Simulation summary

Q: What does LDA give for monoclinic (P21/c) ZrO2 with Ce on 12.5% of the cation sites, with the dopants clustered on neighbouring sites (stress-free, Zr28Ce4O64 cell) (remark: not checked against measurements)?
A: The mean high-frequency relative permittivity is 5.57.

Task: estimate the LDA result for P42/nmc tetragonal Hf$_{0.5}$Zr$_{0.5}$O$_2$, Ca on 3.12% of cation sites, compensating O vacancies on 1.56% of O sites (epitaxially strained to the (001) plane of the polar phase at -3% biaxial strain, in its own lowest-energy orientation, single Zr$_{16}$Hf$_{15}$CaO$_{63}$ SQS) (remark: not checked against measurements).
Answer: mean high-frequency relative permittivity 5.35

Task: estimate the r2SCAN result for P42/nmc tetragonal HfO$_2$, Co on 6.25% of cation sites, compensating O vacancies on 3.12% of O sites (cell and ions relaxed to zero stress, single Hf$_{30}$Co$_2$O$_{62}$ SQS cell) (remark: not checked against measurements; the tetragonal cell is distorted, and is tetragonal only on average).
Answer: mean high-frequency relative permittivity 4.68

Q: What does LDA give for HfO$_2$:(Gd,F) in the polar Pca2₁ phase, 3.12% cation-site Gd and 1.56% anion-site F (cell and ions relaxed to zero stress, single Hf$_{31}$GdO$_{63}$F SQS cell) (remark: not checked against measurements)?
A: The mean high-frequency relative permittivity is 5.11.

Task: estimate the LDA result for O-deficient, Al-doped monoclinic Hf$_{0.75}$Zr$_{0.25}$O$_2$ (P21/c), 12.5% of cation sites holding Al and 3.12% of O sites empty for charge neutrality (cell and ions relaxed to zero stress, single Hf$_{21}$Zr$_7$Al$_4$O$_{62}$ SQS cell) (remark: not checked against measurements).
Answer: mean high-frequency relative permittivity 4.80

Q: What does LDA give for O-deficient, Cr-doped monoclinic ZrO$_2$ (P21/c), 6.25% of cation sites holding Cr and 1.56% of O sites empty for charge neutrality (cell and ions relaxed to zero stress, single Zr$_{30}$Cr$_2$O$_{63}$ SQS cell) (remark: not checked against measurements)?
A: The mean high-frequency relative permittivity is 5.39.

Q: What does PBEsol give for tetragonal (P42/nmc) Hf0.5Zr0.5O2 with Sr on 6.25% of the cation sites and compensating vacancies on 3.12% of the O sites (clamped to the polar phase's (111) plane at +2% biaxial strain, in its own lowest orientation, one quasi-random Hf15Zr15Sr2O62 cell) (remark: not checked against measurements; the tetragonal cell is distorted, and is tetragonal only on average)?
A: The mean high-frequency relative permittivity is 5.21.

Task: estimate the PBEsol result for P42/nmc tetragonal Hf$_{0.5}$Zr$_{0.5}$O$_2$, Mg on 3.12% of cation sites, compensating O vacancies on 1.56% of O sites (epitaxially strained to the (001) plane of the polar phase at -2% biaxial strain, in its own lowest-energy orientation, single Zr$_{16}$Hf$_{15}$MgO$_{63}$ SQS) (remark: not checked against measurements).
Answer: mean high-frequency relative permittivity 5.31